Simulation summary

rev-vdW-DF2//r2SCAN+rVV10 gives the reaction O(surface) + 2 HBr(g) → 2 Br(surface) + H2O(g) on initially clean TiO$_2$-ended tetragonal SrTiO$_3$(001) slab in which 0.8 O nm⁻² have each been replaced by 2 Br (1.21 nm² cell) (remark: not checked against measurements) a cumulative average reaction energy up to this coverage, starting from zero of -1.98 eV.
transition-state theory on rev-vdW-DF2 with r2SCAN+rVV10's prefactor gives a Na adatom on bare TiN(100) (remark: the same calculation in r2SCAN+rVV10 missed its lab check on barriers; the program warned about an electronic state; only a scale, as the barrier is under 3 kT) a Γ$_{hop}$ per path in the easiest direction at 100 °C of 1.2e+11 s⁻¹, a Γ$_{hop}$ per path in the easiest direction at 250 °C of 2.7e+11 s⁻¹ and a Γ$_{hop}$ per path in the easiest direction at 400 °C of 4.3e+11 s⁻¹.
r²SCAN predicts that a nearest-neighbor V$_\text{O}$–Hf$_\text{Zr}$ pair in baddeleyite (zirconia) (charge +2, on the O site with 3 Zr at 2.05 to 2.16 Å) (remark: such values missed their lab check) has an initial-state O 1s core-level binding energy shift relative to the pristine crystal for an atom 1.8 Å from the defect center of 0.82 eV, an initial-state O 1s core-level binding energy shift relative to the pristine crystal for an atom 2.0 Å from the defect center of 0.55 eV, an initial-state O 1s core-level binding energy shift relative to the pristine crystal for an atom 2.1 Å from the defect center of 0.46 eV, an initial-state O 1s core-level binding energy shift relative to the pristine crystal for an atom 2.5 Å from the defect center of 0.28 eV, an initial-state O 1s core-level binding energy shift relative to the pristine crystal for an atom 2.7 Å from the defect center of 0.39 eV and an initial-state O 1s BE shift vs. pristine bulk (one atom at 3.2 Å from the defect center, lower-valued of 2 distinct environments there) of 0.36 eV.
PBEsol on r2SCAN geometries predicts that Cr on Ti's site in TiAlN2 [I41/amd] (an ordered alloy) (remark: not checked against measurements) has a heat of solution of chromium (references: bulk Cr and bulk Ti) of 2.39 eV.
DFT-LDA gives Si-alloyed polar Pca2₁ Hf$_{0.75}$Zr$_{0.25}$O$_2$ with Si on 3.12% of cation sites (stress-free, one quasi-random Hf23Zr8SiO64 cell, uniform polarization reversal through the tetragonal structure) (remark: the same calculation in r2SCAN+rVV10 missed its lab check; the tetragonal structure is distorted; real films switch at far lower fields) a forward intrinsic coercive field (maximum-slope estimate from the switching path) of 13.6 MV/cm and an intrinsic coercive field for backward switching, from the steepest slope of the energy path of 12.1 MV/cm.
binary-encounter-Bethe (BEB) theory on G0W0 levels//ωB97X-D3(BJ) gives gaseous GeCl2(OMe) (name: dichloro(methoxo)germanium) (remark: not checked against measurements) a k$_{ion}$ (Maxwellian electrons, k$_{BT}$ = 2 eV) of 2.9e-16 m³/s, a k$_{ion}$ (Maxwellian electrons, k$_{BT}$ = 3 eV) of 2.6e-15 m³/s, a k$_{ion}$ (Maxwellian electrons, k$_{BT}$ = 5 eV) of 1.9e-14 m³/s and a k$_{ion}$ (Maxwellian electrons, k$_{BT}$ = 10 eV) of 1e-13 m³/s.
rev-vdW-DF2 predicts that Si$_2$H$_6$* scission to SiH$_3$SiH$_2$* + H* on Si-terminated IrSi (011) (axis convention b < a < c) precovered by 5.1 F nm⁻² (1.57 nm² cell) (remark: this method missed its lab check on clean surfaces' barriers; any barrier to entering the layer is left out) has an apparent activation barrier, referenced to the gas-phase reactant of -0.71 eV.
PBEsol (partly with r2SCAN force constants) + T-matrix and Boltzmann transport predicts that Sr on Ga's site in ZnInGaO4 [R3m] (ordered model, charge -1, no free-carrier scattering, averaged over directions) (remark: the same calculation in r2SCAN missed its lab check on dopants that give free carriers; the defect's scattering is probably a little low; the real, disordered material conducts heat much less well) has a κ$_{lat}$(300 K) at a defect concentration of 1×10¹⁷ cm⁻³ of 22.7 W/(m K), a κ$_{lat}$(300 K) at a defect concentration of 1×10¹⁸ cm⁻³ of 22.6 W/(m K), a κ$_{ph}$ (T = 300 K, n$_{def}$ = 1 × 10¹⁹ cm⁻³) of 21.6 W/(m K), a lattice contribution to the thermal conductivity at 300 K with 1 × 10²⁰ defects per cm³ of 17.4 W/(m K) and a k$_L$ (300 K, defect conc. 1e21 cm⁻³) of 10.2 W/(m K).
r²SCAN predicts that an O atom (bonded to 3 In and 1 Zn; 3.68 Å from the defect) at interstitial H (charge -1; as H on metal; nearest metals Zn at 1.7 Å, Zn at 2.0 Å, In at 2.0 Å, In at 2.8 Å and Zn at 3.3 Å) in amorphous In-Zn oxide (In:Zn = 1:2) (remark: such values missed their lab check; a learned potential made the glass; it may ionize in a larger cell; usually not the lowest form at this charge) has a ¹⁷O quadrupole coupling constant (C_Q) of -2.67 MHz and a η (EFG) of 0.47.
r2SCAN+rVV10//rev-vdW-DF2 gives the reaction H2O* → OH* + H* on Ru(0001) precovered with 1.9 (MeCp) per nm² (1.59 nm² cell) (remark: the same calculation in rev-vdW-DF2 missed its lab check on clean surfaces' barriers; any barrier to entering the layer is left out) an apparent activation barrier, referenced to the gas-phase reactant of 0.03 eV.
B3LYP-D4/C-PCM with no outer waters predicts that aqueous [Co(C6H4O7)(H2O)3]⁻ (octahedral, singlet, ligand bound by 1 alcohol O and 2 carboxyl O; ligand, in any protonation state: citrate) has a d(O–H) of the most positively charged hydrogen of 0.973 Å, a ZPVE of 484.7 kJ mol⁻¹ and a coordination number of Co of 6.
r2SCAN on HSE06 geometries predicts that a nearest-neighbor Mg$_\text{Al}$–Mg$_\text{Al}$ pair in α-alumina [R-3c] (charge 0, spin 1, about Ci symmetry, nucleus: O with 3 Al at 1.82 to 1.94 Å and 1 Mg at 1.94 Å, 2.86 Å from the atom with the most spin, mean of 2 alike) has an eQV_zz/h at the ¹⁷O nucleus of 2.51 MHz and a net unpaired spin inside the atomic Voronoi polyhedron of 0.039 electrons.
B2GP-PLYP-D3(BJ)//ωB97X-D3(BJ) gives the gas-phase dissociative ionization e⁻ + S(OEt)2 → S(OEt)⁺ + OEt + 2 e⁻ (remark: not checked against measurements; a structure keeps a stray imaginary mode) a thermochemical threshold E$_{th}$(0 K) of 11.20 eV.
ωB97M-V/C-PCM//B3LYP-D4 gives the aqueous cleavage of the Si-O bond of Si(OH)3-OH by water (helped by HF) (3 further explicit waters, etchant at 1 mol/L, an alternative to the lowest path found, associative path) (remark: this method missed its lab check) an overall free-energy barrier ΔG‡ (25 °C, largest climb from the reactants or any earlier minimum) of 90.2 kJ mol⁻¹.
B2GP-PLYP-D3(BJ)//ωB97X-D3(BJ) gives the gas-phase dissociative electron attachment e⁻ + TiCl4(NCMe) → TiCl3(NCMe)⁻ (rearranged) + Cl (NCMe: acetonitrile) (remark: not checked against measurements) a thermochemical threshold E$_{th}$(0 K) of 0.88 eV.
r2SCAN+rVV10 predicts that O adsorbed on clean Ag(100), coverage 6.0 nm⁻² (1.33 nm² cell) has a number of cleaved back bonds in the supercell of 0.